{"compound": "amorphous phase of In-Ga-Zn-O with 4:2:3 cation stoichiometry", "system": "In atom (bonded to 6 O; 2.98 Å from the defect) at interstitial H (charge -1; as a hydroxyl; nearest metals Ga at 2.4 Å, Zn at 2.5 Å, Ga at 2.8 Å, Ga at 2.9 Å and In at 3.0 Å)", "method": "LAK on r2SCAN geometries", "remark": "such values missed their lab check, which had only other elements; a learned potential made the glass; it may ionize in a larger cell; metals trap two of the electrons, and in HSE06 such forms are almost never as stable as charge +1; includes a lasting rearrangement of the glass", "quadrupole coupling C_Q of ¹¹⁵In [MHz]": -178}
{"compound": "4H-SiC", "system": "C–P complex (C_{Si}–P_{Si}), 4H polytype, charge +1, C1 symmetry, local vibrational mode: the 2nd highest of 7, mostly of atoms other than the defect's C and P, in a phonon gap", "method": "HSE06 at r2SCAN's lattice", "remark": "its lab check passed, but had no case like this", "harmonic wavenumber [cm-1]": 725}